Simulation summary

defect complex V_O + 2 H near the heterointerface of an amorphous HfO2 film on amorphous In3GaZn2O8 (a-In3GaZn2O8 side of interface 1, d = 0.5 Å) was studied in r2SCAN (remark: one site in one model; shallow levels aren't counted; the passivant doesn't stay bonded at the defect; a nearby site is lower; a lower state of another sort isn't counted; includes a wider rearrangement of the stack), where its thermodynamically stable charge state with E_F at the valence band maximum of amorphous In3GaZn2O8 equals 4 e and its thermodynamically stable charge state for E_F at the a-In3GaZn2O8 CBM equals 2 e.